Simulation summary

PBEsol on HSE06 geometries predicts that the mean line of the regular O atoms inside the amorphous La2O3 in a stack of a-La2O3/a-SiO2 stack (remark: one small model of the interface) has a standard deviation of per-atom O 1s shifts in the initial-state approximation of 0.16 eV.

CCSD(T)//ωB97X-D3(BJ) gives the gas-phase dissociative ionization e⁻ + Ru(CO)2(NH3) → Ru(CO)2⁺ + NH3 + 2 e⁻ (remark: not checked against measurements) a thermochemical threshold at 0 K of 9.12 eV.

rev-vdW-DF2 predicts that antiparallel bilayer HfSe2 sliding from AbC AcB to AbC BaC stacking (ε_biaxial = +2%, registry given bottom first, anions in caps) (remark: not checked against measurements; sensitive to the choice of valence shells) has an interlayer binding energy of 17.64 meV Å⁻², a sliding energy barrier of 13.64 meV per unit cell, an area-normalized sliding barrier of 1.086 meV Å⁻² and an ideal interlayer shear strength of 249 MPa.

ωB97M-V//ωB97X-D3(BJ) gives the gas-phase dissociative electron attachment e⁻ + FNO2 → FNO⁻ (much stretched) + O (remark: not checked against measurements) a thermochemical threshold at 0 K of 1.64 eV.

RPBE on r²SCAN geometries predicts that one impact of a neutral 15 eV He atom on uncovered W(100) substrate (incident along the normal, on a line that passes 1.19 Å from W at the top and 1.11 Å from W 1.5 Å below the top, slab at 0 K, at the moment of the greatest force on the projectile) (remark: not checked against measurements; one trajectory, not a mean) has a potential energy change ΔE_pot from the resting slab and far-off projectile of 10.44 eV.

CCSD(T)//PBE0-D3(BJ) gives the gas-phase reaction LaCp2(tBu) → LaCp2 + tBu (remark: not checked against measurements; a large T1 diagnostic) a BDE_298 of 241.1 kJ/mol.

LAK on r²SCAN geometries predicts that a Zn atom (neighbours O at 1.91, 1.95 and 1.96 Å; nearest metal Zn at 2.84 Å; 2.03 Å from the defect) at an O vacancy (charge +1; the missing O was bonded to 1 In and 3 Zn; nearest metals Zn at 1.9 Å, Zn at 2.0 Å, Zn at 2.1 Å, In at 2.2 Å and Zn at 3.1 Å) in amorphous In-Zn oxide (In:Zn = 1:3) (remark: a learned potential made the glass; it may ionize in a larger cell; this form is never the stable one in HSE06) has a site-projected s spin magnetisation (PAW sphere) of 0.012 electrons, a p-electron spin moment of the atom within its PAW sphere of 0.024 electrons and an on-site d spin population (PAW sphere) of 0.013 electrons.

r²SCAN+rVV10 gives single Cr atom on suspended single-layer 1T-HfSe2 with one V_Se in the top face (adsorbed state reached from the upper face, periodic substrate layer of 47 atoms) a HOMO energy referenced to vacuum at the atom-bearing face of -4.81 eV and a LUMO energy relative to the vacuum level on the atom's side of -4.71 eV.

LAK on r²SCAN geometries gives an O atom (neighbours Ga at 1.90 Å (which has 4 O), Zn at 1.96 Å (3 O), Zn at 1.99 Å (3 O), Zn at 2.00 Å (4 O); 2.55 Å from the defect) at an O vacancy (charge +1; the missing O was bonded to 1 Ga and 3 Zn; nearest metals Zn at 1.9 Å, Zn at 1.9 Å, Ga at 2.0 Å, Zn at 2.1 Å and Zn at 3.7 Å) in amorphous Ga-Zn oxide (Ga:Zn = 1:1) (remark: a learned potential made the glass; this form is never the stable one in HSE06) a site-projected s spin magnetisation (PAW sphere) of 0.007 electrons and a p-electron spin moment of the atom within its PAW sphere of 0.055 electrons.

transition-state theory on ωB97M-V//r²SCAN+rVV10 gives the reaction GeH2(g) + Cl* → GeH2Cl* (insertion in a surface bond) at a surface Si atom on (2×1) phase of Cl-covered Si(001) (in-plane supercell area 2.36 nm²) (remark: not checked against measurements) a log10 r (r in s⁻¹ per free site), from the gas phase at 1 Torr and 400 °C of 2.5, a log10 r (r in s⁻¹ per free site), from the gas phase at 1 Torr and 600 °C of 2.3, a log10 r (r in s⁻¹ per free site), from the gas phase at 1 Torr and 800 °C of 2.3, a log10 r (r in s⁻¹ per free site), from the gas phase at 1 Torr and 1000 °C of 2.2, a log k (base 10, s⁻¹) referenced to the adsorbed state, T = 400 °C of 11.3 and a log k (base 10, s⁻¹) referenced to the adsorbed state, T = 600 °C of 11.5.

r²SCAN+rVV10 predicts that the reaction Si-C + HF → Si-F + H-C of one molecule with one Si-C bond in a-SiC:H (42 at.% H, Si40C44H60) (single typical site, bond length 1.89 Å, first shell of target Si: 4 C, of leaving C: 2 H and 2 Si, angles to the bond at C: 105°, 107°, 115°) (remark: this method missed its lab check on reaction energies; the glass is a bond-switching model) has a reaction energy ΔE referenced to the isolated molecule and the bare glass, negative if favorable of 0.07 eV.

GGA-PBEsol gives interfacial Cl in the Mo(110)/SiO2(0001) coincidence interface (crystalline SiO2, α-quartz structure, O-terminated) (areal solute density 1/1.19 nm⁻², commensurate 17:6 surface cells, θ = 4.7°, ε(SiO2) = -0.9%, -4.3%) (remark: the same calculation in r2SCAN missed its lab check; an idealized interface, with no sites tried inside the SiO2; the partner has distorted; the conductor would break within itself first; the fracture surfaces are metastable; the bare oxygen-rich face may have a lower form) a Rice-Wang embrittlement energy per solute atom, signed negative for embrittlers and positive for cohesion enhancers, solute ending up on the Mo fracture surface of -1.97 eV.